r2SCAN molecular dynamics run on reconstructed OH-terminated amorphous Al2O3 surface with 5.4 HF/nm² added, recoil ejection of H2O from the surface, single trajectory, 1.136 eV kick to the whole H2O along the outward normal, not covalently bound, O 0.96 Å below the topmost atom, 1.11 nm² surface cell at 0 K (remark: may be off, as the trajectory didn't conserve energy well; a learned potential made the glass) finished: surface-normal KE of H2O at 16.3 fs = 0.88 eV, surface-normal KE of H2O at 32.8 fs = 0.68 eV, surface-normal KE of H2O at 52.3 fs = 0.55 eV, surface-normal KE of H2O at 74.8 fs = 0.44 eV, surface-normal KE of H2O at 98.8 fs = 0.35 eV, surface-normal KE of H2O at 125.8 fs = 0.29 eV